First-principles data

GaIn2Te2Se [P3m1, trigonal]
functional: SevenNet-l3i5 (machine-learned potential)
cell volume per atom: 28.0 Å3/atom

sodium selenate (010) [Fddd, orthorhombic], slab thickness = 12.9 Å
functional: vdW-DF-cx
remark: doubtful: it includes the strain energy of another functional's geometry
surface energy per unit area: 0.58 J/m²

ZnLi7Si4 [R3m, rhombohedral], two dopants in close proximity
functional: PBEsol
density of electronic states g(E) within roughly 0.4 eV on either side of the Fermi level: 0.196 states/eV per atom

cadmium germanium phosphide (11-20) [R3m, rhombohedral], slab thickness = 4.0 Å
functional: PBEsol
surface energy per unit area: 0.36 J/m²

SnKAs (10-10) [P6_3mc, hexagonal], slab thickness = 7.1 Å
functional: r2SCAN
VBM depth below vacuum: 3.21 eV

InScY2N4 [I4/mmm, tetragonal], neutral V_Y center, 32-atom cell, chemical potentials of the pure elements
functional: MACE-MPA-0 (machine-learned potential)
formation energy: 7.66 eV

wurtzite beryllium telluride
functional: SevenNet-0 (machine-learned potential)
cell volume per atom: 22.8 Å3/atom

AlB2N3 [Amm2, orthorhombic]
functional: rVV10
average distance from Al to its 3 nearest neighbors: 1.797 angstrom

Ti3ZrN4 [Pm-3m, cubic]
functional: BLYP
density of electronic states g(E) within roughly 0.4 eV on either side of the Fermi level: 0.443 states/eV per atom

Bi2Mg2Ca (11-20) [P-3m1, trigonal], slab thickness = 7.2 Å
functional: LDA
electron affinity (EA): 4.12 eV

zinc selenide, film with its surfaces parallel to the (10-10) planes, slab thickness of about 14 Å
functional: PBEsol
computed min. direct gap: 1.605 eV

GaIn3Te4 [Cmcm, orthorhombic]
functional: r2SCAN
remark: doubtful: the gap is so narrow that the bands may be inverted
hole effective mass (harmonic mean over directions): 0.395 m_0